1. defect chalcopyrite zinc gallium selenide: HSE06@PBE theoretical band gap 2.4 eV; vs experiment: band gap 2.2 eV (defect chalcopyrite, 298 K, approximate)
2. CaO (calcia): HSE06@PBE theoretical smallest direct gap 6.020 eV; vs experiment: smallest direct gap 6.88 eV (NaCl type, single crystal, 2 K, direct gap at X point)
3. Ag2PtIr [P4/mmm, No. 123]: PBEsol density of states within about 0.2 eV of the Fermi level 1.177 states/eV per atom, mean Fermi velocity 3.573 10⁵ m/s, spin polarisation near the Fermi level -3.06 %, shear modulus (Hill average) 50.08 GPa, Young's modulus (Hill average) 138.8 GPa, elastic constant C11 332.5 GPa
4. GaInCdTe4 [I-4, No. 82]: RPBE (remark: doubtful: it includes the strain energy of another functional's geometry) energy of mixing from CdIn2Te4 and CdGa2Te4 in the I-4 structure -0.437 meV/atom
5. In3P2N [I-4m2, No. 119]: LDA theoretical band gap 0.0 eV
6. CsLiF2 [P4/mmm]: PET-OMAD-S (machine-learned potential) (remark: doubtful: the cell and its end members may not have kept one structure) energy of mixing from LiF and CsF in the Fm-3m structure 488.4 meV/atom
7. Pb3ScSe4 [Pm-3m, No. 221]: LAK (remark: doubtful: it includes the strain energy of another functional's geometry) energy of mixing from ScSe and PbSe in the Fm-3m structure 163.7 meV/atom
8. TiMo2 [I4/mmm]: PET-OMAD-S (machine-learned potential) (remark: without LO-TO splitting) highest zone-center phonon frequency 275 cm-1